DFT results

PBEsol (partly with r2SCAN force constants) + T-matrix and Boltzmann transport run on 2H-AlN, erbium atom occupying an aluminum lattice site (Er_Al), neutral defect, directionally averaged (remark: the same calculation in r2SCAN missed its lab check) finished: κ_L at 300 K with 1 × 10¹⁷ defects/cm³ = 309 W/(m K), lattice thermal conductivity at 300 K for a defect concentration of 1 × 10¹⁸ cm⁻³ = 288 W/(m K), lattice thermal conductivity κ_l (300 K, 1e19 defects/cm³) = 224 W/(m K), lattice thermal conductivity at 300 K for a defect concentration of 1 × 10²⁰ cm⁻³ = 106 W/(m K), k_L (300 K, defect conc. 1e21 cm⁻³) = 27.6 W/(m K)
HSE06 run on MgO (Fm-3m), sulfur atom occupying an oxygen lattice site (S_O), N↑ − N↓ equivalent to 0 μB at q = +2 and 1 μB at q = +1 finished: trap level E_t − E_v (+2/+1) = 0.46 eV, trap depth E_c − E_t (+2/+1) = 6.08 eV
PBE0-D3(BJ) run on gaseous GeCl4(NMe3) finished: closest Ge-Cl separation between the central atom and its ligands = 2.159 Å, longest germanium-chlorine distance from centre to ligand = 2.191 Å, coordination bond length Ge-N, central atom to ligand = 2.370 Å, intrinsic atomic orbital partial charge on the central germanium = 0.99 e, Bader partial charge on the Ge centre = 1.98 e
rev-vdW-DF2 run on CCCHO(ads) → CHCC(ads) + O(ads) on the Cu(111) surface finished: C–O distance in the transition state, breaking bond = 2.08 Å, transition-state imaginary-mode wavenumber with immobile slab atoms, sign dropped = 261 cm^-1, Bader charge on the adsorbate in the transition state (net) = -1.47 e, ZPE correction to the forward barrier = -0.07 eV
LAK on r2SCAN geometries run on a-InGaZnO (In:Ga:Zn = 1:3:2), O atom (bonded to 1 In, 1 Ga and 1 Zn; 3.15 Å from the defect) at interstitial H (charge -1; as a hydroxyl; nearest metals Ga at 2.4 Å, In at 2.7 Å, In at 2.8 Å, Ga at 3.1 Å and Zn at 3.4 Å) (remark: such values missed their lab check; a learned potential made the glass; metals trap two of the electrons, and in HSE06 such forms are almost never as stable as charge +1) finished: ¹⁷O NMR quadrupolar coupling parameter C_Q = 5.71 MHz
r2SCAN run on amorphous-phase InGaZnO4, O atom (bonded to 2 In and 2 Zn at 1.97 to 2.24 Å), sample 1, generated by quenching, no defect introduced (remark: such values missed their lab check; a learned potential made the glass) finished: ¹⁷O NMR quadrupolar coupling parameter C_Q = -3.35 MHz, quadrupole asymmetry parameter η = 0.63
ωB97M-V//ωB97X-D3(BJ) run on gas-phase reaction HfCp2Cl2 + C6H5OH → Hf(OC6H5)CpCl2 + CpH, second reactant: a molecular model of a phenolic hydroxyl; surface modeled: an oxidised carbon mask, or a resist (remark: not checked against measurements; part of the path wasn't followed, so the barrier may be higher) finished: ΔH‡(298 K) relative to separated reactants on the singlet surface = 66.4 kJ mol⁻¹
r2SCAN on HSE06 geometries run on ordered Hf0.5Zr0.5O2 (Pc), oxygen divacancy (Va_O–Va_O), polar orthorhombic phase, Hf and Zr in alternate (001) planes, charge -1, spin 1/2, on the O site with 2 Hf and 2 Zr at a mean 2.19 Å and the O site with 2 Hf and 2 Zr at a mean 2.19 Å, about C1 symmetry, nucleus: Zr with 5 O at 2.12 to 2.28 Å, with the most spin (remark: this charge is never the stable one) finished: site spin magnetisation (Voronoi-cell integration) = 0.357 electrons
RPBE//rev-vdW-DF2 run on HN(CH3)2(ads) → N(CH3)2(ads) + H(ads) on the Rh(111) surface finished: E_a from the adsorbed reactant = 1.30 eV, transition-state energy relative to the gas-phase reactant = 0.88 eV
LDA run on N-substituted o-HfO2 (Pca2₁, polar) with N on 6.25% of anion sites and compensating vacancies on 3.12% of O sites, zero stress, Hf32O58N4 supercell, homogeneous switching via Pbcm with O atoms crossing the cation planes (remark: not checked against measurements) finished: polarization switching barrier = 195.6 meV per formula unit, end-point energy difference of the switching path (final minus initial) at fixed dopant arrangement = 17.1 meV per formula unit, spontaneous polarisation along c, taken as half the switched charge = 77.3 μC cm⁻²
transition-state theory on r2SCAN+rVV10 run on amorphous organosilicate dielectric (SiCOH) averaging 0.33 methyl groups per silicon atom (simulated as Si30C10O55H30), one CO molecule, in the ring of 12 Si and 12 O atoms forming one cell's bottleneck, centred 1.68 Å from the nearest atom of the undisturbed network, closest approach 2.33 Å (O to H) (remark: not checked against measurements; the glass is a bond-switching model; uncertain by an order of magnitude or more; a real film may be far more permeable) finished: cell-specific log10 permeability (mol/(m s Pa), dilute gas, T = 25 °C) = -21.0, cell-specific log10 permeability (mol/(m s Pa), dilute gas, T = 200 °C) = -18.9, cell-specific log10 permeability (mol/(m s Pa), dilute gas, T = 400 °C) = -17.7
rev-vdW-DF2 run on SiF2 on CsCl-type RuSi(110) terminated by both Ru and Si (remark: this method missed its lab check) finished: energy of adsorption (negative = exothermic) = -2.34 eV, energy of formation from HF(g), SiH4(g) and H2(g) = -3.43 eV
r2SCAN+rVV10 with its own Born charges and ε∞ run on TiO2 in the rutile structure, (001) thin film under 25% of the strain needed to match the WO2 lattice, space group I-4, parent rutile axes a ≤ b, single-domain state at 0 K, strain held fixed (remark: this method missed its lab check; its symmetry isn't settled; undoped rutile TiO2 comes out much too soft) finished: ε_a(0) = 164, static ε_r along b = 164, c-axis static κ = 300
HSE06-D3(BJ)//r2SCAN+rVV10 run on bulk crystalline MgCl2 (R-3m), etch reaction MgCl2(s) + 2 Hacac(g) → Mg(acac)2(g) + 2 HCl(g) (remark: only r2SCAN+rVV10 has a lab check's verdict) finished: overall reaction energy per removed atom = 1.68 eV
r2SCAN+rVV10//rev-vdW-DF2 run on SiH3OCH(CH2N(CH3)2)(CH3)(ad) → dmap(ad) + SiH3(ad) on the Ni/Si termination of NiSi(111), dmap: 1-dimethylamino-2-propoxide (remark: the same calculation in rev-vdW-DF2 missed its lab check; the path may rise further; it probably has a faster way to split; only an estimate, as no saddle converged) finished: E_a from the adsorbed reactant = 0.41 eV, transition-state energy relative to the gas-phase reactant = -0.88 eV
HISS run on vacant N site near the interface of SiO2 on both polar faces of GaN, in GaN, 3.9 Å from interface 1 (GaN (0001), Ga face, against SiO2), 4 Ga neighbours (remark: one site in one model; the same calculation in HSE06 missed its lab check) finished: ε(+1/0) − E_VBM, GaN = 3.40 eV, ε(0/-1) − E_VBM, GaN = 3.40 eV
HSE06 on r2SCAN+rVV10 geometries run on Si-doped tetragonal Hf0.5Zr0.5O2 (P42/nmc) with 6.25% of the cation sites substituted, ε_xx = ε_yy = +1% referred to the polar phase's (001) plane, this phase's own lowest-energy orientation, one SQS realization, Hf15Zr15Si2O64 (remark: not checked against measurements; the tetragonal cell is distorted, and is tetragonal only on average) finished: theoretical E_gap (counting any defect levels) = 5.81 eV
ωB97X-D3(BJ) run on product complex of the vapor-phase ligand redistribution TiCl4 + Al(CH3)3 → Ti(CH3)Cl3 + Al(CH3)2Cl, singlet state finished: Ti–Cl separation for the bond that undergoes scission in the reaction = 2.49 Å, titanium-chlorine bond order from Mayer analysis for the bond that the reaction breaks = 0.59, Al–C separation for the bond that undergoes scission in the reaction = 4.22 Å, aluminum-carbon bond order from Mayer analysis for the bond that the reaction breaks = 0.00, distance between the Ti and C atoms that become bonded in the reaction = 2.02 Å, Mayer bond order of the Ti–C bond formed in the reaction = 1.22
r2SCAN+rVV10 run on near-interface Si dangling-bond defect backed by one Si and two O in SiO2 on Si(001) (model 2), 0.9 Å into the amorphous SiO2 from interface 1, total charge 0, reaction: Si-H + HCl → Si-Cl + H2 (remark: one path at one site in one model; not checked against measurements) finished: E_IS − [E(neutral passivated site) + E(HCl, gas)] = -0.38 eV, E(TS) w.r.t. isolated passivated site (q = 0) + gas-phase HCl = 1.06 eV, relative energy of the final state (zero = neutral passivated site alone + HCl gas) = -0.34 eV, energy of the separated products relative to the separated reactants = -0.94 eV
RPBE on rescaled r2SCAN geometries run on AlMo3 (Pm-3n), F bound to the Al vacancy, F in 5-fold Mo coordination (remark: not checked against measurements) finished: interstitial F–vacancy binding energy without zero-point correction (positive = attractive) = 2.55 eV, energy released when the vacancy captures an interstitial F atom (positive if exothermic, with r²SCAN zero-point correction) = 2.58 eV
rev-vdW-DF2 run on substitutional W on one Si site 4.4 Å below the Si-terminated (112) surface of tetragonal MoSi2 (remark: this method missed its lab check on pure metals) finished: ΔE_sub (W from W(s), Si to Si(s)) = 2.47 eV
r2SCAN run on aluminum substituting for gallium together with added fluorine near the amorphous Al2O3/amorphous InGaZnO4 interface, at a depth of 0.4 Å in amorphous InGaZnO4 from interface 1 (remark: one site in one model; includes a wider rearrangement of the stack; not checked against measurements) finished: binding energy of F relative to a free F atom (positive if bound), charge state 0 before and after binding = 2.28 eV, F binding energy with E_F at the valence band edge of a-InGaZnO4 (free-atom reference, positive = bound) = 3.28 eV, binding energy of F relative to a free F atom (positive if bound), Fermi level at midgap of amorphous InGaZnO4 = 2.85 eV, binding energy of F relative to a free F atom (positive if bound), Fermi level at the CBM of amorphous InGaZnO4 = 3.61 eV
PBEsol + Kubo-Greenwood run on Al3Os2 (I4/mmm), vacancies created by randomly removing Os atoms, 6.0 defects per 100 lattice sites, i.e. 15% of the Os sublattice, static lattice, directionally averaged (remark: not checked against measurements; spin-orbit coupling, which is left out, would probably raise it) finished: electrical resistivity in the T → 0 limit = 156 μΩ·cm, ratio of residual resistivity ρ_0 to defect content = 26 μΩ cm per % of sites
HSE06 on r2SCAN geometries run on a-InGaZnO (In:Ga:Zn = 4:1:1), In atom (with a share of the trapped electrons; neighbours O at 2.06, 2.10 and 2.16 Å; nearest metal In at 2.90 Å; 3.69 Å from the defect) at an O vacancy holding one H (charge -1; as H on metal; the missing O was bonded to 4 In; nearest metals In at 1.8 Å, In at 2.0 Å, In at 2.6 Å, In at 2.8 Å and In at 3.4 Å) (remark: such values missed their lab check, which had only other elements; a learned potential made the glass; it may ionize in a larger cell; metals trap two of the electrons, and in HSE06 such forms are almost never as stable as charge +1) finished: ¹¹⁵In nuclear quadrupole coupling constant (C_Q) = 119 MHz, quadrupole asymmetry parameter η = 0.40